Simulation summary

Q: What does GGA-PBEsol give for Zr₃C [R3̄m]?
A: The elastic constant C13 is 60.50 GPa, the elastic constant C33 is 170.8 GPa, the elastic constant C44 is 13.61 GPa and the Poisson's ratio (Hill average) is 0.347.

Q: What does GGA-PBEsol give for HfAlC₂ [P4/mmm]?
A: The elastic constant C13 is 112.0 GPa, the elastic constant C33 is 360.8 GPa, the elastic constant C44 is 86.16 GPa, the Poisson's ratio (Hill average) is 0.269, the longitudinal speed of sound in a polycrystal is 6.500 km/s and the transverse speed of sound in a polycrystal is 3.654 km/s.

Task: estimate the GGA-PBEsol result for YMnAu₄ [P4/mmm].
Answer: elastic constant C13 108.9 GPa, elastic constant C33 194.8 GPa, elastic constant C44 41.78 GPa, largest spin moment on one atom 3.978 μB and Poisson's ratio (Hill average) 0.367

Task: estimate the GGA-PBEsol result for La₂SbSe [R3̄m].
Answer: elastic constant C13 52.87 GPa, elastic constant C33 88.94 GPa, elastic constant C44 56.54 GPa, Poisson's ratio (Hill average) 0.275, longitudinal speed of sound in a polycrystal 4.150 km/s and transverse speed of sound in a polycrystal 2.313 km/s

Task: estimate the GGA-PBEsol result for ZrMnGe [I4/mmm].
Answer: elastic constant C13 102.4 GPa, elastic constant C33 258.5 GPa, elastic constant C44 83.18 GPa, largest spin moment on one atom 1.900 μB, Poisson's ratio (Hill average) 0.265 and longitudinal speed of sound in a polycrystal 5.962 km/s

Q: What does GGA-PBEsol give for Mn₅Si [P4/mmm]?
A: The elastic constant C13 is 226.2 GPa, the elastic constant C33 is 345.2 GPa, the elastic constant C44 is 183.0 GPa, the largest spin moment on one atom is 1.019 μB, the Poisson's ratio (Hill average) is 0.293 and the longitudinal speed of sound in a polycrystal is 7.426 km/s.

Q: What does GGA-PBEsol give for SnNi₂S₃ [P3̄m1]?
A: The elastic constant C13 is 49.37 GPa, the elastic constant C33 is 85.26 GPa, the elastic constant C44 is 36.78 GPa, the highest zone-centre vibration of the computed cell is 339.6 cm⁻¹, the Poisson's ratio (Hill average) is 0.310 and the longitudinal speed of sound in a polycrystal is 4.447 km/s.

Q: What does GGA-PBEsol give for Co₅Pt₃Ni₆ [P3m1]?
A: The elastic constant C13 is 148.1 GPa, the elastic constant C33 is 396.4 GPa, the elastic constant C44 is 73.96 GPa, the largest spin moment on one atom is 1.841 μB and the Poisson's ratio (Hill average) is 0.317.

Task: estimate the GGA-PBEsol result for Cs₂AgCuBr₆ [I4/mmm].
Answer: elastic constant C13 4.64 GPa, elastic constant C33 21.22 GPa, elastic constant C44 8.24 GPa and Poisson's ratio (Hill average) 0.268

Task: estimate the GGA-PBEsol result for NbRhAl₂ [P4/mmm].
Answer: elastic constant C13 137.3 GPa, elastic constant C33 227.8 GPa, elastic constant C44 126.6 GPa, Poisson's ratio (Hill average) 0.286, longitudinal speed of sound in a polycrystal 6.458 km/s and transverse speed of sound in a polycrystal 3.533 km/s

Task: estimate the LDA result for Al₃AsSb₂ [P6₃mc].
Answer: elastic constant C13 30.85 GPa, elastic constant C33 127.8 GPa, elastic constant C44 25.54 GPa, Poisson's ratio (Hill average) 0.277, Vickers hardness (empirical estimate) 4.822 GPa and longitudinal speed of sound in a polycrystal 4.965 km/s

Task: estimate the GGA-PBEsol result for ZrZn₂Sb [I4̄m2].
Answer: elastic constant C13 57.06 GPa, elastic constant C33 203.1 GPa, elastic constant C44 73.77 GPa, Poisson's ratio (Hill average) 0.238, longitudinal speed of sound in a polycrystal 4.962 km/s and transverse speed of sound in a polycrystal 2.911 km/s

Q: What does GGA-PBEsol give for Cs₂TeCl₄Br₂ [I4/mmm]?
A: The elastic constant C13 is 7.85 GPa, the elastic constant C33 is 16.44 GPa, the elastic constant C44 is 7.27 GPa, the Poisson's ratio (Hill average) is 0.262, the longitudinal speed of sound in a polycrystal is 2.221 km/s and the transverse speed of sound in a polycrystal is 1.261 km/s.

Task: estimate the GGA-PBEsol result for Ti4Co3Pd [R-3m].
Answer: elastic constant C13 135.7 GPa, elastic constant C33 243.3 GPa, elastic constant C44 30.32 GPa, largest spin moment on one atom 0.592 μB, Poisson's ratio (Hill average) 0.427 and longitudinal speed of sound in a polycrystal 5.361 km/s

Q: What does GGA-PBEsol give for trigonal potassium hexahydridosilicate?
A: The elastic constant C13 is 7.61 GPa, the elastic constant C33 is 30.05 GPa, the elastic constant C44 is 10.64 GPa, the Poisson's ratio (Hill average) is 0.219, the longitudinal speed of sound in a polycrystal is 4.798 km/s and the transverse speed of sound in a polycrystal is 2.877 km/s.

Q: What does GGA-PBEsol give for Ru3IrCo3 [P3m1]?
A: The elastic constant C13 is 164.6 GPa, the elastic constant C33 is 528.9 GPa, the elastic constant C44 is 129.4 GPa, the largest spin moment on one atom is 1.729 μB and the Poisson's ratio (Hill average) is 0.273.

Task: estimate the GGA-PBEsol result for Ru₃Ni [P6̄m2].
Answer: elastic constant C13 171.6 GPa, elastic constant C33 563.1 GPa, elastic constant C44 129.6 GPa, Poisson's ratio (Hill average) 0.276, longitudinal speed of sound in a polycrystal 6.659 km/s and transverse speed of sound in a polycrystal 3.705 km/s

Task: estimate the r²SCAN result for Co₄PdNi [P6̄m2].
Answer: elastic constant C13 124.3 GPa, elastic constant C33 387.1 GPa, elastic constant C44 83.22 GPa, largest spin moment on one atom 1.976 μB, Poisson's ratio (Hill average) 0.298 and longitudinal speed of sound in a polycrystal 5.990 km/s

Q: What does GGA-PBEsol give for CsLi₂BiBr₆ [R3̄]?
A: The elastic constant C13 is 6.18 GPa, the elastic constant C33 is 19.92 GPa, the elastic constant C44 is 4.11 GPa, the Poisson's ratio (Hill average) is 0.286, the longitudinal speed of sound in a polycrystal is 2.311 km/s and the transverse speed of sound in a polycrystal is 1.266 km/s.

Task: estimate the GGA-PBEsol result for TiNbPdZn [P4mm].
Answer: elastic constant C13 128.7 GPa, elastic constant C33 232.7 GPa, elastic constant C44 65.28 GPa, Poisson's ratio (Hill average) 0.372, longitudinal speed of sound in a polycrystal 5.117 km/s and transverse speed of sound in a polycrystal 2.309 km/s

Q: What does GGA-PBEsol give for ScZrIn [I4mm]?
A: The elastic constant C13 is 78.81 GPa, the elastic constant C33 is 98.25 GPa, the elastic constant C44 is 85.72 GPa, the Poisson's ratio (Hill average) is 0.298, the longitudinal speed of sound in a polycrystal is 4.704 km/s and the transverse speed of sound in a polycrystal is 2.524 km/s.

Q: What does GGA-PBEsol give for Ba₄SbTe₂Br [I4/mmm]?
A: The elastic constant C13 is 8.12 GPa, the elastic constant C33 is 61.50 GPa, the elastic constant C44 is 9.95 GPa, the Poisson's ratio (Hill average) is 0.262, the longitudinal speed of sound in a polycrystal is 3.158 km/s and the transverse speed of sound in a polycrystal is 1.793 km/s.

Q: What does GGA-PBEsol give for BaHAt [P4/nmm]?
A: The elastic constant C13 is 18.39 GPa, the elastic constant C33 is 30.91 GPa, the elastic constant C44 is 18.13 GPa, the Poisson's ratio (Hill average) is 0.250, the longitudinal speed of sound in a polycrystal is 2.687 km/s and the transverse speed of sound in a polycrystal is 1.551 km/s.

Task: estimate the GGA-PBEsol result for Fe₄IrAl₅ [P4/mmm].
Answer: elastic constant C13 147.9 GPa, elastic constant C33 308.3 GPa, elastic constant C44 148.3 GPa, largest spin moment on one atom 0.771 μB, Poisson's ratio (Hill average) 0.256 and longitudinal speed of sound in a polycrystal 6.814 km/s